First-principles data

At the r²SCAN level, Mg_V in alpha-vanadium pentoxide (25% Mg substitution) (remark: doubtful: the cells may differ in a second way, such as a distortion that only some of them made, so their differences needn't come from the stated change) shows a net spin magnetisation per cell of 1 μB and a largest local spin magnetic moment μ_spin of 0.384 μB.

According to LDA, Al substituting for In (next to 1 P and 3 Sb) in InGaPSb (space group Cm) (1 in 9) (remark: doubtful: it includes the strain energy of another functional's geometry) has a substitution energy of -0.5 eV.

At the GGA-PBEsol level, yttrium copper phosphide (YCuP) (space group P63/mmc, #194) shows a near-Fermi-level density of states (DOS, window half-width ≈ 0.4 eV) of 0.489 states/eV per atom.

At the r²SCAN level, Ir_Ag⁰ in intermetallic Sc4Ir3Ag (space group R-3m, #166) (32 atoms/cell) shows a near-Fermi-level density of states (DOS, window half-width ≈ 0.4 eV) of 0.430 states/eV per atom.

At the r²SCAN level, a (110)-oriented intermetallic Y3ScAl4 surface (space group P4/mmm, #123) (d_slab = 4.9 Å) shows a WF of 3.1 eV.

At the r2SCAN+SOC level, a (001)-oriented intermetallic Pt3Sn4 surface (space group C2/m, #12) (d_slab = 16.2 Å) shows a WF of 4.5 eV.

At the GGA-PBEsol level, Cl_O in Y2AuP2O (space group C2/m, #12) (1/6 substitution) shows a near-Fermi-level density of states (DOS, window half-width ≈ 0.4 eV) of 0.165 states/eV per atom.

At the GGA-PBEsol level, a (100)-oriented Cu2GeSeTe2 surface (space group Imm2, #44) (d_slab = 8.5 Å) (remark: doubtful) shows a near-Fermi-level density of states (DOS, window half-width ≈ 0.2 eV) of 0.518 states/eV per atom.

At the LDA level, P_S (site 4 of 4) in Hg2ZnS2Se (space group Cm, #8) (1/12 substitution) (remark: doubtful: it includes the strain energy of another functional's geometry) shows a substitution energy of 1.8 eV.

At the GGA-PBEsol level, the (010) surface of ZnInNO (space group Pmc21) (11.6 Å film) shows an E_vac − E_VBM of 5.5 eV.

According to optB88-vdW, Al_In in rock salt indium phosphide (space group Fm-3m, #225) (1/16 substitution) has a near-Fermi-level density of states (DOS, window half-width ≈ 0.4 eV) of 0.515 states/eV per atom.

According to PET-OMat-S (machine-learned potential), lanthanum iridium germanide (LaIr4Ge6) (space group I-42m, #121) has a modulus of rigidity (Hill average) of 45.56 GPa, a modulus of elasticity (Hill average) of 123.5 GPa, a second-order elastic constant C11 of 250.0 GPa, a second-order elastic constant C12 of 74.13 GPa, a second-order elastic constant C13 of 86.56 GPa and a second-order elastic constant C33 of 285.3 GPa.

According to GGA-PBEsol, a (100)-oriented intermetallic Sc2Zn surface (space group I4/mmm, #139) (d_slab = 4.9 Å) has a WF of 3.4 eV.

According to mBEEF, a (001) slab of intermetallic Co2Pt (approximately 11 Å thick, with Rh on the outermost Co sites) has a magnetization M of 1.3 μB per atom.

According to r²SCAN, beryllium cadmium tin phosphide (BeCdSn2P4) (space group I-4, #82) has an average volume per atom of 23 A^3/atom.

According to r²SCAN, a (10-10)-oriented intermetallic Fe2Co3Ga surface (space group P-3m1, #164) (d_slab = 3.4 Å) has a WF of 4.3 eV.

At the HISS level, intermetallic BaCu2Al (space group C2/m, #12) shows a computed electronic band gap of 0.0 eV.

According to r2SCAN+D3(BJ), Cl_i⁰ in cesium cadmium vanadium chloride (CsCdVCl6) (space group P312, #149) (27 atoms/cell) has a net spin magnetisation per cell of 5 μB and a largest local spin magnetic moment μ_spin of 1.748 μB.

At the r2SCAN+D3(BJ) level, a (110)-oriented surface of rubidium scandium oxide (RbScO2) (space group I-42d, #122) (d_slab = 8.4 Å) shows a surface energy of 1.2 J/m^2.

At the HSE level, P_N (next to 2 Al and 4 Y) in yttrium scandium aluminum nitride (Y3Sc2AlN6) (space group Cm, #8) (8.33% P substitution) shows a computed largest energy gap near the Fermi level of 1.209 eV and a computed ε(lowest unoccupied) − ε(highest occupied) of 1.209 eV.

According to r2SCAN+D3(BJ), Bi substituting for Te (site 5 of 7) in HfZr3SeTe7 (space group Pm) (1 in 14) has an a-axis length of 6.831 Å, a lattice parameter b of 3.946 Å, a cell parameter along the c axis of 13.35 Å, a ⟨d_NN⟩ (dopant site, 3-fold coordination) of 2.998 Å and a per-atom volume change ΔV/V_0 of -1.021 %.

At the r2SCAN+D3(BJ) level, Ta2Mo6Se15Cl (space group Cm, #8) shows a near-Fermi-level density of states (DOS, window half-width ≈ 0.4 eV) of 0.367 states/eV per atom.

At the PET-OMAD-S (machine-learned potential) level, V_Ge⁰ (next to 4 Si) in ordered Ge1.5Si3.5C (space group P3m1, #156) (48-atom supercell, referenced to the pure elements) shows a formation enthalpy of 1.4 eV.

According to GGA-PBEsol, WMo11 (space group Immm) has a near-Fermi-level density of states (DOS, window half-width ≈ 0.4 eV) of 0.644 states/eV per atom.